Calculated properties

Calculations on Mn3Cr3Ge2 (R32) with HSE06 hybrid DFT yield a calculated bandgap of 0.00 eV.

With GW (G0W0 from r²SCAN), we obtain for FeGaI6 (Cm) (at 1 GPa) a calculated bandgap of 2.76 eV.

With TM, we obtain for KRuBi2O6 (R3) (remark: doubtful: the gap is so narrow that the bands may be crossed or inverted) a calculated bandgap of 0.12 eV.

Calculations on BaCaMg2Bi4 (Imma) with GGA-PBEsol yield a calculated bandgap of 0.00 eV.

Calculations on MnGa2PO8 (Cmmm) with DFT-LDA yield a calculated bandgap of 0.00 eV.

Calculations on Cd4ZnSeTe4 (Cm) with GGA-PBEsol yield a calculated bandgap of 0.58 eV.

With HSE06 hybrid DFT, we obtain for chalcopyrite ZnSnP2 (I-42d) (+2% biaxial strain in the (001) plane, other dimensions held) a calculated bandgap of 1.45 eV. In the lab, unstrained ZnSnP2 (I-42d) shows a band gap of 1.66 eV (298 K, direct).

With v2-sregTM, we obtain for Pb2CdSSe2 (I4mm) a calculated bandgap of 0.16 eV.

Calculations on CdZnSeTe (R3m) (on the lattice of MgZnSeTe) with PBEsol0 yield a calculated bandgap of 1.45 eV.

Calculations on CoGe2 (cobalt digermanide) (C2/m) with SG4 yield a calculated bandgap of 0.00 eV. As measured, CoGe2 (phase not stated) has a band gap of 0 eV (metallic, no gap).

With GGA-PBEsol, we obtain for Y4Ga5Ge (C2/m) (on the lattice of Y4Si5Ge) a calculated bandgap of 0.00 eV.

With evGW0@PBEsol, we obtain for beta-acetonitrile (C2H3N) (Cmc2_1) (at 6 GPa) a calculated bandgap of 9.23 eV.